{"formula": "adsorbed C2H2 on bare Rh(111)", "case": "molecular adsorption, coverage 1.01 nm⁻²", "xc": "r²SCAN+rVV10", "distortion energy of the surface on adsorption [eV]": 0.17, "adsorbate deformation energy [eV]": 2.85, "adsorbate-surface interaction energy relative to the deformed fragments [eV]": -6.12, "nonlocal dispersion contribution to the adsorption energy [eV]": -0.28, "ΔZPVE upon adsorption [eV]": 0.07, "maximum adsorbate vibrational wavenumber (harmonic approximation) [cm^-1]": 3097}